Simulation summary

Crystal & System & Functional & Remark & Result \\
\hline
H-covered 4H-SiC(11-20) & reaction AlCH3(g) + H* → AlH(CH3)* (insertion in a surface bond) at a surface Si atom, 1.07 nm² cell & transition-state theory on RPBE//r2SCAN+rVV10 & not checked against measurements & log10 of the barrier-crossing rate in s⁻¹ per vacant site from the gas phase at 1100 °C and 1 Torr -1.8; log10 of the barrier-crossing rate in s⁻¹ per vacant site from the gas phase at 1350 °C and 1 Torr -1.0; log10 of the barrier-crossing rate in s⁻¹ per vacant site from the gas phase at 1600 °C and 1 Torr -0.4 \\
elementary step cyclo[CCHCHCHCHCH]* + O* -> cyclo[CCCHCHCHCH]* + OH* on the Ir(100) surface & - & rev-vdW-DF2 & the barrier may be too low, as DFT didn't follow the whole path & TS C···H distance (bond cleavage) 1.51 Å; transition-state H–O distance for the bond being formed 1.13 Å; absolute value of the transition-state imaginary frequency, frozen slab 756 cm-1; net Bader charge of the adsorbate at the transition state -0.83 e; zero-point vibrational energy correction to the forward reaction barrier -0.14 eV \\
bare Pt(111) surface & Cl atom (in Cl2Si; bonded to Si; one of 2 alike) of reacted Si2Cl6 (split into Cl3Si (on Pt), Cl2Si (on Pt) and Cl (on Pt)), 0.94 nm⁻² coverage & r2SCAN ΔSCF on r2SCAN+rVV10 geometries & its lab check passed, but had no case like this; other products may be lower & Cl 2p3/2 binding energy (referenced to the Fermi level, calibrated to one measured line) 198.68 eV \\
bare W(110) surface & S atom (bonded to 4 W of the surface) of reacted SF4 (split into S (on W) and 4 × F (on W)), 0.88 nm⁻² coverage & RPBE ΔSCF on r2SCAN+rVV10 geometries & its lab check passed, but had no case like this; other products may be lower & S 2p3/2 binding energy (referenced to the Fermi level, calibrated to one measured line) 161.98 eV \\